{"formula": "V_O near the interface of amorphous HfO2 deposited on monolayer MoS2", "case": "layer: amorphous HfO2, distance from interface 1: 6.1 Å, bonded atoms: 3 Hf", "xc": "r2SCAN+rVV10", "remark": "one site in one model; shallow levels aren't counted; includes a wider rearrangement of the stack; a lower structure may be missing", "stable charge state q for all Fermi levels in the gap of the MoS2 monolayer [e]": 2}